Calculations on a surface Al atom (bonded to 2 F and O, and to Cl of the adsorbate; 0.2 Å above the adsorbate-free surface's top heavy atom) beside reacted SiHCl3 (split into Cl2HSi (on O) and Cl (on Al)) on amorphous Al2O3 bearing 7.2 fluorine atoms per square nanometer (θ = 0.90 nm⁻²) with r²SCAN on r²SCAN+rVV10 geometries (remark: one small patch, and a learned potential made the glass; the surface is metastable, as it has a lower form; other products may be lower) yield an Al Bader charge (ground state) of 2.47 e and a Q_Bader of Al (final state, incl. core-hole charge) of 2.88 e.
Calculations on a surface Al atom (bonded to F and 3 N; 1.7 Å below the adsorbate-free surface's top heavy atom; one of 2 alike) beside intact adsorbed ZrCl4 on AlN(0001) with 3/4 ML of F (1 ML = one per top-layer Al atom) (θ = 1.00 nm⁻²) with r²SCAN on r²SCAN+rVV10 geometries (remark: the slab has an unscreened polarization field; a bond of the surface opens) yield an Al Bader charge (ground state) of 2.43 e, a Q_Bader of Al (final state, incl. core-hole charge) of 2.77 e and a max–min spread in initial-state Al 2p3/2 chemical shifts among like atoms of 0.54 eV.